Computed values

crystal  space group  method  calculated lowest direct bandgap [eV]
Cs4BiNbBr12  R-3m, #166  r²SCAN  0.461